compound  symmetry  functional  size of the Mn NMR quadrupolar coupling CQ [MHz]  max. NQR freq. (Mn) [MHz]  main component Vzz of the EFG tensor at P [×10²¹ V/m²]  EFG asymmetry (P)
CsMn₂P₂  #139  DFT-r2SCAN  39.9  12.0  2.22  0.00